{"formula": "O11Ta2W2", "sg": "R-3m", "case": "Zr on the Ta site (ZrTa), 1 in 4", "xc": "r²SCAN+rVV10", "cell spin magnetic moment [μ_B]": 1, "maximum local spin moment [μ_B]": 0.267}
{"formula": "(110) CrP2Ru surface", "sg": "Pmc21", "case": "8.1 Å film", "xc": "HSE06", "WF [eV]": 5.29}
{"formula": "Mg2VO4", "sg": "Fd-3m", "case": "Cl substituting for O, 6.25% Cl", "xc": "HSE06", "cell spin magnetic moment [μ_B]": 5, "maximum local spin moment [μ_B]": 1.552}
{"formula": "face-centered cubic Pd", "case": "Sb on a lattice site (SbPd), 1 in 27", "xc": "LDA", "substitution energy [eV]": -2.06}
{"formula": "Cu2HgS2Se2Sn", "sg": "C2", "case": "Br on the S site (BrS), 1 in 8", "xc": "HSE06", "calculated largest gap near E_F [eV]": 0.306, "calculated ε(lowest unoccupied) − ε(highest occupied) [eV]": 0.000}
{"formula": "Al3CoLa3Si2", "sg": "P-62m", "xc": "HSE06", "density of states N(E) averaged over approximately E_F ± 0.2 eV [states/eV per atom]": 0.212}
{"formula": "HfO2", "sg": "Pca21", "case": "Mg substituting for Hf, 1 in 8", "xc": "mBJ", "calculated largest gap near E_F [eV]": 3.104, "calculated ε(lowest unoccupied) − ε(highest occupied) [eV]": 2.266, "lab value": "undoped HfO2 (amorphous): band gap 5.7 eV (electron energy loss spectroscopy)"}
{"formula": "zircon-type O4VYb", "xc": "r2SCAN", "maximum local spin moment [μ_B]": 0.932}
{"formula": "CaPb2SnS4", "sg": "P2/m", "xc": "MACE-MPA-0 (machine-learned potential)", "modulus of rigidity (Hill average) [GPa]": 25.94, "VRH Young's modulus [GPa]": 66.87, "ω_max(Γ) of the simulation cell [cm⁻¹]": 237.1, "Poisson's ratio (Hill)": 0.289, "longitudinal wave speed c_L in a polycrystal [km/s]": 3.947, "isotropic aggregate V_S [km/s]": 2.150}
{"formula": "(0001) Se4V3 surface", "sg": "P63/m", "case": "8.3 Å film", "xc": "PBEsol", "WF [eV]": 4.66}
{"formula": "F2O2U", "case": "two-dimensional crystal", "xc": "BEEF-vdW", "EA [eV]": 6.98}
{"formula": "(101) NiRh4 surface", "sg": "I4/m", "case": "9.4 Å film", "xc": "rev-vdW-DF2", "density of states N(E) averaged over approximately E_F ± 0.2 eV [states/eV per atom]": 1.701}
{"formula": "Au3Sb2", "sg": "Ibam", "case": "As on the Sb site (AsSb), 1 in 12", "xc": "r2SCAN", "a [Å]": 6.527, "b [Å]": 11.38, "cell length c [Å]": 6.026, "average distance from the dopant site to its 7 nearest neighbors [Å]": 2.771, "relative change in volume per atom [%]": -0.694}
{"formula": "(100) NbNiO4 surface", "sg": "C2/m", "case": "11.4 Å film", "xc": "HSE06", "remark": "doubtful: it includes the strain energy of another functional's geometry", "surface energy [J/m2]": 0.90}
{"formula": "(11-20) Cs2O6PdTe surface", "sg": "P-3m1", "case": "12.8 Å film", "xc": "r2SCAN", "surface energy [J/m2]": 0.29}
{"formula": "CaSn2S5", "sg": "P-1", "case": "(110) surface, 7.7 Å film", "xc": "r2SCAN", "calculated E_gap [eV]": 1.04}
{"formula": "Ge6PbSi5", "sg": "P3m1", "case": "neutral Ge vacancy (VGe) (site 2 of 6), 36-atom cell, from the pure elements", "xc": "HSE06", "remark": "doubtful: it includes the strain energy of another functional's geometry", "formation energy E_f [eV]": -0.17}
{"formula": "BaPb2Sr7Te10", "sg": "Amm2", "xc": "PBEsol", "formation enthalpy [eV/atom]": -1.45}
{"formula": "Co5Pt2RhV4", "sg": "Cm", "xc": "optPBE-vdW", "cell volume per atom [Å^3/atom]": 12.5}
{"formula": "Ti4GaSiC2", "sg": "P-6m2", "case": "Hg substituting for Ga, 1 in 4", "xc": "r2SCAN", "a [Å]": 3.070, "cell length c [Å]": 13.16, "average distance from the dopant site to its 12 nearest neighbors [Å]": 2.972, "relative change in volume per atom [%]": 1.247}
{"formula": "CScTeY", "sg": "P63mc", "case": "neutral interstitial C (C_i), 32-atom cell", "xc": "TASK", "density of states N(E) averaged over approximately E_F ± 0.4 eV [states/eV per atom]": 0.179}
{"formula": "As7PZn4", "sg": "P1", "xc": "HSE06", "conduction-band effective mass [m₀]": 0.45}
{"formula": "AgAl3Cu3", "sg": "P1", "xc": "EAM (force field)", "compression modulus [GPa]": 115}
{"formula": "Ga4HfTiZr4", "sg": "P4/m", "xc": "r2SCAN", "longitudinal wave speed c_L in a polycrystal [km/s]": 5.477, "isotropic aggregate V_S [km/s]": 3.217, "θ_D^el [K]": 395.2}